Compound  Symmetry  Case  Functional  Remark  Result
t-Hf<sub>0.5</sub>Zr<sub>0.5</sub>O<sub>2</sub> (100) slab in vacuum (P42/nmc, 8 cation layers)  -  indexed with a 3.6 × 3.6 × 5.2 Å unit cell, Hf and Zr alternating plane by plane, on every face 1 × (3 O substituted by 2 N) per 37 Å² cell  HSE06 on r2SCAN+rVV10 geometries  not checked against measurements; it may have no barrier to the lower form; only metastable  surface energy (mean of both faces, relative to the crystal and free NH3 and H2O at 0 K) 3.2 J/m²; energy relative to the bulk monoclinic (P21/c) phase and free NH3 and H2O at 0 K 1059.5 meV per cation; magnitude of the difference between its faces' vacuum levels 0.24 eV
Co  Fm-3m  (5 -1 1) surface, unreconstructed, vicinal to (100)  PBEsol  not checked against measurements  surface energy 3.1 J/m²